Crystal & Symmetry & Method & Remark & Theoretical offset of the absorption onset above the band gap [eV] & Energy at which direct absorption first reaches 10 per micrometre [eV] & Direct-transition absorption coefficient α(589 nm) [per μm] & Theoretical maximum power conversion efficiency of a 0.5 μm thick solar cell from direct absorption [%] \\
\hline
C$_{16}$H$_{18}$N$_4$O$_4$ & P-1 & r2SCAN+rVV10 shifted to the HSE06 gap & - & 0.35 & 3.69 & 0.00 & 1.5 \\
CeCuSe2 & P21/c & r2SCAN shifted to the HSE06 gap & - & 0.04 & 2.61 & 3.9 & 26.9 \\
W3MoTe4Se4 & P3m1 & r2SCAN+rVV10 shifted to the HSE06 gap & - & 0.91 & 1.80 & 23 & 8.7 \\
ReNClF$_5$ & P2$_1$/m & r2SCAN+rVV10 shifted to the HSE06 gap & - & 0.11 & 4.68 & 0.00 & 1.9 \\
Cs$_3$LaAc$_2$Te$_6$ & C2/m & r2SCAN+rVV10 shifted to the HSE06 gap & - & 0.39 & 2.92 & 0.00 & 6.1 \\
CsCdInAs2 & C2/m & r2SCAN+rVV10 shifted to the HSE06 gap & - & 0.14 & 2.19 & 8.9 & 26.0 \\
perovskite CdVO3 & Pnma & r2SCAN+U shifted to the HSE06 gap & - & 0.07 & 2.71 & 5.3 & 22.6 \\
ordered Ta$_{1.5}$Nb$_{0.5}$S$_3$ & P6$_3$22 & r2SCAN shifted to the HSE06 gap & - & 0.37 & 1.38 & 41 & 9.2 \\
SrZnBiH & P3m1 & r2SCAN shifted to the HSE06 gap & - & 0.03 & 1.92 & 15 & 31.6 \\
TlCoCl$_4$ & P-1 & r2SCAN+U+rVV10 shifted to the HSE06 gap & - & 0.03 & 2.03 & 16 & 25.3 \\
InCr$_5$S$_8$ & P1 & r2SCAN shifted to the HSE06 gap & - & 0.12 & 1.94 & 16 & 25.4 \\
CsTbSe$_4$ & P4/nbm & r2SCAN+rVV10 shifted to the HSE06 gap & 4f levels left out & 1.16 & 2.71 & 0.00 & 6.4 \\